First-principles data

r²SCAN+rVV10 gives 121Sb Mössbauer spectroscopy of TaSbF10 (space group P-1) an isomeric shift of Sb referred to InSb of 9.78 mm/s, a Sb quadrupole coupling constant of 4.64 mm/s, an antimony electric field gradient (V_zz) of -10.6 ×10²¹ V/m² and a (V_xx − V_yy)/V_zz at the Sb site of 0.75.
r2SCAN gives the 121Sb Mössbauer spectrum of PaAgSbN (space group P4/nmm) an isomeric shift of Sb referred to InSb of 0.93 mm/s, a Sb quadrupole coupling constant of -5.34 mm/s, an antimony electric field gradient (V_zz) of 12.2 ×10²¹ V/m² and a (V_xx − V_yy)/V_zz at the Sb site of 0.00.
r2SCAN predicts that the 121Sb Mössbauer spectrum of CuPtSbS3 (space group P212121) has an isomeric shift of Sb referred to InSb of -5.39 mm/s, a Sb quadrupole coupling constant of 9.36 mm/s, an antimony electric field gradient (V_zz) of -21.3 ×10²¹ V/m² and a (V_xx − V_yy)/V_zz at the Sb site of 0.51.
r²SCAN+rVV10 predicts that 121Sb Mössbauer spectroscopy of GeSbS (space group C2/m) has an isomeric shift of Sb referred to InSb of -3.03 mm/s, a Sb quadrupole coupling constant of 8.40 mm/s, an antimony electric field gradient (V_zz) of -19.1 ×10²¹ V/m² and a (V_xx − V_yy)/V_zz at the Sb site of 0.36.
r²SCAN+rVV10 predicts that 121Sb Mössbauer spectroscopy of K3LaSb2Te6 (space group C2/m) has an isomeric shift of Sb referred to InSb of -7.28 mm/s, a Sb quadrupole coupling constant of 0.73 mm/s, an antimony electric field gradient (V_zz) of -1.67 ×10²¹ V/m² and a (V_xx − V_yy)/V_zz at the Sb site of 0.09.
r2SCAN gives the 121Sb Mössbauer spectrum of BaNiRhSb2 (space group I-4m2) an isomeric shift of Sb referred to InSb of 0.85 mm/s, a Sb quadrupole coupling constant of -7.00 mm/s, an antimony electric field gradient (V_zz) of 16.0 ×10²¹ V/m² and a (V_xx − V_yy)/V_zz at the Sb site of 0.14.
r2SCAN gives 121Sb Mössbauer spectroscopy of Ag6InSb (space group Pmm2) an isomeric shift of Sb referred to InSb of -1.67 mm/s, a Sb quadrupole coupling constant of 2.37 mm/s, an antimony electric field gradient (V_zz) of -5.41 ×10²¹ V/m² and a (V_xx − V_yy)/V_zz at the Sb site of 0.04.
r²SCAN+rVV10 predicts that the 121Sb Mössbauer spectrum of NpSbTe (space group P4/nmm) has an isomeric shift of Sb referred to InSb of -0.89 mm/s, a Sb quadrupole coupling constant of 18.87 mm/s, an antimony electric field gradient (V_zz) of -43.0 ×10²¹ V/m² and a (V_xx − V_yy)/V_zz at the Sb site of 0.02.
r²SCAN+rVV10 predicts that 121Sb Mössbauer spectroscopy of antimony(III) oxyfluoride (SbOF) (space group P2_1/c) has an isomeric shift of Sb referred to InSb of -5.78 mm/s, a Sb quadrupole coupling constant of 16.52 mm/s, an antimony electric field gradient (V_zz) of -37.7 ×10²¹ V/m² and a (V_xx − V_yy)/V_zz at the Sb site of 0.12.
r²SCAN+rVV10 gives 121Sb Mössbauer spectroscopy of Y3SbTe2 (space group Immm) an isomeric shift of Sb referred to InSb of 1.77 mm/s, a Sb quadrupole coupling constant of -1.62 mm/s, an antimony electric field gradient (V_zz) of 3.70 ×10²¹ V/m² and a (V_xx − V_yy)/V_zz at the Sb site of 0.43.
r2SCAN predicts that 121Sb Mössbauer spectroscopy of Rh2TiSb (space group I4/mmm) has an isomeric shift of Sb referred to InSb of 3.18 mm/s, a Sb quadrupole coupling constant of -4.95 mm/s, an antimony electric field gradient (V_zz) of 11.3 ×10²¹ V/m² and a (V_xx − V_yy)/V_zz at the Sb site of 0.04.
r²SCAN+rVV10 gives the 121Sb Mössbauer spectrum of Na4Y3SbTe8 (space group R-3m) an isomeric shift of Sb referred to InSb of -7.13 mm/s, a Sb quadrupole coupling constant of 1.15 mm/s, an antimony electric field gradient (V_zz) of -2.63 ×10²¹ V/m² and a (V_xx − V_yy)/V_zz at the Sb site of 0.00.